Computed values

[optB88-vdW] Nb3Cu2AuZn6 (Cmmm): formation energy = -0.19 eV per atom